DFT results

La2Y2GePTe2 (space group Cmm2, No. 35) ((2,2) superlattice) was studied in DFT-r2SCAN, where its mean distance from Y to its 6 nearest neighbours equals 3.040 Å.